Simulation summary

[r2SCAN] Mg4BaGe2Si [P4/mmm]: permittivity at 633 nm (ε1) = 21, permittivity at 633 nm (ε2) = 16
[r2SCAN] InY2Ge2 [Cmmm]: permittivity at 633 nm (ε1) = -2.2, permittivity at 633 nm (ε2) = 26
[r2SCAN] Ga4Rh2Mg [P4_2/mnm]: permittivity at 633 nm (ε1) = 7.7, permittivity at 633 nm (ε2) = 17
[r2SCAN] RhPd2Sn4 [R-3m]: permittivity at 633 nm (ε1) = -1.2, permittivity at 633 nm (ε2) = 21
[r2SCAN] Zr4Ni3Pd [Pmm2]: permittivity at 633 nm (ε1) = 0.52, permittivity at 633 nm (ε2) = 20
[r2SCAN] PtPd2Rh [P4/mmm]: permittivity at 633 nm (ε1) = -22, permittivity at 633 nm (ε2) = 25
[r2SCAN] La2Ni4In3 [Cmce]: permittivity at 633 nm (ε1) = 1.7, permittivity at 633 nm (ε2) = 17
[r2SCAN] Al4Pd2ScCa [Amm2]: permittivity at 633 nm (ε1) = -2.7, permittivity at 633 nm (ε2) = 18
[r2SCAN] La3Ag11 [Immm]: permittivity at 633 nm (ε1) = -9.5, permittivity at 633 nm (ε2) = 13
[r²SCAN+rVV10] PdLa6Se5 [C2/m]: permittivity at 633 nm (ε1) = -0.60, permittivity at 633 nm (ε2) = 2.9
[r²SCAN+rVV10] BaIrGeBi [P4/nmm]: permittivity at 633 nm (ε1) = -4.5, permittivity at 633 nm (ε2) = 12
[r2SCAN] hexagonal YSi2: permittivity at 633 nm (ε1) = -19, permittivity at 633 nm (ε2) = 23